First-principles data

We ran PBEsol on r2SCAN geometries on a Ni_Al center in titanium trialuminide (space group #139) (lowest-energy inequivalent site) (remark: not checked against measurements) and found that its solution energy of Ni relative to bulk Ni and bulk Al is 0.47 eV.
We ran PBEsol on r2SCAN geometries on a Pd_Ni center in nickel monosilicide (space group #62) (chemical potentials bounded by the elemental phases or spontaneous vacancy formation, competing compounds not considered) (remark: not checked against measurements) and found that its dissolution energy of Pd from bulk Pd (Ni-rich) is 0.22 eV and its dissolution energy of Pd from bulk Pd (Si-rich) is -0.96 eV.
When one H2O molecule in Si₂N₂O (amorphous) (guest in the most stable position of one cell, its centre 2.35 Å from the nearest atom of the empty glass, nearest guest–host pair H–O at 1.79 Å) is calculated with r2SCAN+rVV10 (remark: not checked against measurements; a learned potential made the glass; for the intact gas, which may also react with the glass), the solution energy (relative to the free gas, negative if bound) is -0.45 eV and the zero-point correction to the dissolution energy is 0.13 eV.
When one O atom captured by the Ni monovacancy in trinickel silicide (space group #221) (O coordination: 1 Si + 2 Ni, incl. E_f of the Ni vacancy, μ_O from O₂(g), μ_Ni from elemental Ni) is calculated with r2SCAN+rVV10 on rescaled r2SCAN geometries (remark: not checked against measurements), the heat of solution without zero-point correction is 1.11 eV and the solution energy including r2SCAN zero-point energy is 1.14 eV.
We ran rev-vdW-DF2 on r2SCAN+rVV10 geometries on one H2O molecule in amorphous SiO_x (x = 1.75) in a supercell of composition Si₄₀O₇₀ (guest in the most stable position of one cell, its centre 2.84 Å from the nearest atom of the empty glass, nearest guest–host pair H–O at 2.13 Å) (remark: not checked against measurements; the glass is a bond-switching model) and found that its solution energy (relative to the free gas, negative if bound) is -0.42 eV.
We ran PBEsol on r2SCAN geometries on Ni on C's site in TaC (space group Fm-3m) (rich limits set by the pure elements or spontaneous vacancies, ignoring other compounds) (remark: not checked against measurements) and found that its dissolution energy of Ni from bulk Ni (Ta-rich) is 1.86 eV and its dissolution energy of Ni from bulk Ni (C-rich) is 2.29 eV.
We ran PBEsol on r2SCAN geometries on an Ag_W center in tungsten mononitride (space group #221) (chemical potentials bounded by the elemental phases or spontaneous vacancy formation, competing compounds not considered) (remark: not checked against measurements) and found that its dissolution energy of Ag from bulk Ag (W-rich) is 4.66 eV and its dissolution energy of Ag from bulk Ag (N-rich) is 3.56 eV.
We ran optB86b-vdW on r2SCAN geometries on a Na_Hf center in hafnium mononitride (space group #225) (remark: not checked against measurements) and found that its solution energy of Na relative to bulk Na and bulk Hf is 1.50 eV.
We ran PBEsol on rescaled r2SCAN geometries on one O atom captured by the Al monovacancy in nickel monoaluminide (space group #221) (4 Al and 1 Ni around O, one Ni hop giving V_Ni + Ni_Al, vacancy E_f included, relative to O in O₂(g) and removed Al in its elemental phase) (remark: not checked against measurements) and found that its heat of solution without zero-point correction is 0.09 eV and its solution energy including r2SCAN zero-point energy is 0.11 eV.
When an extra Zn atom in organosilicate glass (SiCOH) with one methyl group to three Si (charge q = +1, E_F − E_VBM = E_g/2, mean of the per-cell minimum-energy sites) is calculated with DD-PBE0 on r2SCAN geometries (remark: not checked against measurements; the glass is a bond-switching model), the solution energy referenced to the isolated Zn atom is 0.47 eV.
We ran PBEsol on rescaled r2SCAN geometries on a Cᵢ center in rhodium metal (space group #225) (C in its ground-state site, adjacent to 6 Rh, carbon reference state: diamond) (remark: the same calculation in r2SCAN missed its lab check on heats of solution) and found that its heat of solution without zero-point correction is 0.96 eV.
We ran RPBE on r2SCAN geometries on a Ni_Al center in scandium trialuminide (space group #221) (chemical potentials bounded by the elemental phases or spontaneous vacancy formation, competing compounds not considered) (remark: not checked against measurements) and found that its dissolution energy of Ni from bulk Ni (Al-rich) is -0.34 eV and its dissolution energy of Ni from bulk Ni (Sc-rich) is -0.93 eV.
When one Ar atom in SiO₂ (amorphous, ordinary density, from bond switching) (guest in the most stable position of one cell, its centre 3.25 Å from the nearest atom of the empty glass, nearest guest–host pair Ar–O at 3.27 Å) is calculated with rev-vdW-DF2 on r2SCAN+rVV10 geometries (remark: not checked against measurements; the glass is a bond-switching model), the solution energy (relative to the free gas, negative if bound) is -0.25 eV.
When one Xe atom in SiO₂ (amorphous, Si:OH = 6:1, model formula Si₃₆O₇₅H₆) (guest in the most stable position of one cell, its centre 3.08 Å from the nearest atom of the empty glass, nearest guest–host pair Xe–O at 3.21 Å) is calculated with r2SCAN+rVV10 (remark: not checked against measurements; the glass is a bond-switching model), the solution energy (relative to the free gas, negative if bound) is -0.09 eV and the zero-point correction to the dissolution energy is 0.01 eV.
We ran r2SCAN on Cu interstitial in a-Pd₈₀Si₂₀ (relaxed from the largest voids, site-averaged) (remark: not checked against measurements; a learned potential made the glass) and found that its E_sol vs. bulk Cu is 0.37 eV.
When Cu on C's site in Ti2AlC (space group P63/mmc) is calculated with r2SCAN (remark: not checked against measurements), the Cu impurity formation energy, referenced to bulk Cu and diamond is 5.95 eV.